C15 PuPt2, Vac_Pu[0], 24-atom cell, Pt-rich; optB88-vdW (remark: doubtful: it includes the strain energy of another functional's geometry); formation enthalpy -0.2 eV
Ga3AlP2Sb2 (C2), neutral Ga-on-Sb antisite, 32-atom cell, from the pure elements; MS0 (remark: doubtful: it includes the strain energy of another functional's geometry); formation enthalpy 1.8 eV
Ta4CuTe4Se4 (No. 119), Cu_i[0], 26-atom cell, from the pure elements; PET-OMat-S (machine-learned potential); formation enthalpy 0.4 eV
Sc3Pd12Sb (P4/mmm), neutral Sc-on-Pd antisite (site 4 of 5), 32-atom cell, from the pure elements; SG4 (remark: doubtful: it includes the strain energy of another functional's geometry); formation enthalpy -0.3 eV
LaPd2O4 (No. 88), Vac_La[0], 28-atom cell, from the pure elements; vdW-DF-C09 (remark: doubtful: it includes the strain energy of another functional's geometry); formation enthalpy 12.3 eV
SrCuBiS3 (Cmcm), neutral S vacancy (6-fold site), 36-atom cell, from the pure elements; DFT-HSE06 (remark: doubtful: it includes the strain energy of another functional's geometry); formation enthalpy 2.7 eV
YRu2Ga2B (No. 123), Vac_Ga[0], 24-atom cell, from the pure elements; SevenNet-0 (machine-learned potential); formation enthalpy 2.0 eV
SrMg2Pd (No. 63), H_i[0], 32-atom cell, from the pure elements; PET-OMat-S (machine-learned potential); formation enthalpy -0.3 eV
Y2Rh3Au (R-3m), neutral Y vacancy, 24-atom cell, from the pure elements; r²SCAN+SOC; formation enthalpy 2.0 eV
Si6CGe5 (C222), neutral Si vacancy (next to 1 C), 24-atom cell, from the pure elements; SevenNet-0+D3(BJ) (machine-learned potential); formation enthalpy 1.3 eV
La2Pd4Zn3In (P-4m2), neutral Pd vacancy (site 2 of 3), 30-atom cell, from the pure elements; DFT-r2SCAN; formation enthalpy 1.3 eV
Ba4CaAl5Sn (No. 187), Vac_Al[0] (3-fold site), 33-atom cell, from the pure elements; DFT (LDA) (remark: doubtful: it includes the strain energy of another functional's geometry); formation enthalpy 1.3 eV